Calculated properties

EuHgPb (#186) / DFT (r2SCAN) / elastic shear modulus: 23.7 GPa / elastic modulus (E): 60.1 GPa / Poisson's ratio: 0.27 / ρ_calc: 10.6 g/cm^3 / bulk modulus of elasticity: 41.3 GPa / universal anisotropy index A^U: 0.44
Y3Fe4CmO12 (#6) / r2SCAN+U / average electron effective mass: 5.20 m0
SrCu5Au7 (#44) / DFT (r2SCAN) / real dielectric function ε_1(633 nm): -10 / ε_2 at 633 nm: 11
Hf2ON2 (#1) / r2SCAN shifted to the HSE06 gap / photon energy at which the direct absorption coefficient reaches 1 μm⁻¹: 3.79 eV / calculated excess of the optical onset over the energy gap: 0.64 eV / photon energy at which the direct absorption coefficient reaches 10 μm⁻¹: 4.19 eV / α_dir(589 nm): 0.00 per μm / ideal PCE at 0.5 μm absorber thickness (direct transitions only): 0.9 %
Y4AgAl12 (#229) / DFT (r2SCAN) / average volume per atom: 19.2 Å3/atom
AgMn3(H2AsO4)(AsO4)2 (#15) / r2SCAN+U / electron occupation of the 4s subshell per arsenic atom: 0.5 / arsenic 4s band centre (filled states only, valence band top at zero): -10.17 eV / electron occupation of the 4p subshell per arsenic atom: 1.2 / arsenic 4p band centre (filled states only, valence band top at zero): -6.26 eV / electron occupation of the 2p subshell per oxygen atom: 5.1 / oxygen 2p band centre (filled states only, valence band top at zero): -4.15 eV
BaAgAu3 (#63) / DFT (r2SCAN) / optical absorption per unit volume of a small spherical particle in water between 400 and 700 nm: 25 μm²/μm³ / optical absorption per unit volume of a small spherical particle in water between 700 and 1350 nm: 5.3 μm²/μm³
Rh5PdSn3 (P63/mcm) / DFT (r2SCAN) / reflectance at a wavelength of 450 nm: 45 % / reflectance at a wavelength of 550 nm: 53 % / reflectance at a wavelength of 633 nm: 58 % / reflectance at a wavelength of 650 nm: 58 %
AuVSe2 (#194) / DFT (r2SCAN) / calculated E_g (direct): 0.46 eV / calculated band gap including spin-orbit coupling: 0.36 eV
Y4IrInGe4 (#12) / DFT (r2SCAN) / calculated band gap including spin-orbit coupling: 0.00 eV
SrAu2Bi2 (#139) / r2SCAN+rVV10 / optical absorption per unit volume of a small spherical particle in water between 400 and 700 nm: 19 μm²/μm³ / optical absorption per unit volume of a small spherical particle in water between 700 and 1350 nm: 5.0 μm²/μm³
FrICl2 (#166) / hybrid DFT (HSE06) / calculated E_g (direct): 3.62 eV / calculated band gap including spin-orbit coupling: 3.17 eV / calculated spin-orbit-corrected direct band-gap energy: 3.42 eV
C16H16O14U (#2) / r2SCAN+rVV10 shifted to the HSE06 gap / photon energy at which the direct absorption coefficient reaches 1 μm⁻¹: 3.47 eV / calculated excess of the optical onset over the energy gap: 0.56 eV / photon energy at which the direct absorption coefficient reaches 10 μm⁻¹: 4.00 eV / α_dir(589 nm): 0.00 per μm / ideal PCE at 0.5 μm absorber thickness (direct transitions only): 1.8 %
La2Au4Zn3Al (#115) / DFT (r2SCAN) / bulk elastic modulus: 97 GPa
Cd2UOsO8 (Cmmm) / r2SCAN shifted to the HSE06 gap / refractive index n_a at 589 nm: 2.61 / refractive index n_b at 589 nm: 2.09 / refractive index along the c axis at 589 nm: 2.76
Ag8Sn3 (#12) / DFT (r2SCAN) / ΔE_f: 0.05 eV atom⁻¹